gas-phase dissociative ionization e⁻ + AlPhCl → AlCl⁺ + Ph + 2 e⁻ | CCSD(T)//ωB97X-D3(BJ) (remark: not checked against measurements) | thermochemical threshold energy at 0 K: 11.15 eV
bare Si(100), with buckled dimers (p(2×2)), N atom (bonded to 3 Si of the surface) of reacted NF3 (split into N (on Si) and 3 × F (on Si)), coverage 0.85 per nm² | r²SCAN on r²SCAN+rVV10 geometries (remark: other products may be lower) | Bader charge of N (ground state): -2.25 e | Bader charge of N (with the core hole, counting its charge): -1.73 e | adsorbate's gain of Bader electrons with the core hole (which overstates the charge transfer): 0.41
AlMe2(OiPr) adsorbed on amorphous SiO2 with 4.1 OH per nm², coverage 0.69 per nm², reacted: split into AlC4H10O (on O) and CH3 (on Si), 1 Al-C bond opened | rev-vdW-DF2//r²SCAN+rVV10 (remark: the same calculation in r2SCAN+rVV10 missed its lab check; one small patch, and a learned potential made the glass; counts from the monomer, though the vapour can be largely dimers; the surface is metastable, as it has a lower form; other products may be lower) | reactive adsorption energy from the gas (negative if exothermic): -2.12 eV
88°-misoriented asymmetric (9 2 1̄)/(4̄ 3 1̄9) grain boundary in C11b-phase WSi₂ | PBEsol + SOC + Landauer transport (remark: the same calculation in r2SCAN missed its lab check on pure metals' clean boundaries; a form of nearly equal energy has another resistance; sensitive to the cell, as the crystal has few channels) | specific resistance: 19.9 fΩ m² | mean electron reflection probability (incident from the (9 2 -1) grain): 71.8 % | mean electron reflection probability (incident from the (-4 3 -19) grain): 77.3 % | Landauer conductance per area: 0.03747 ×10¹⁵ S/m²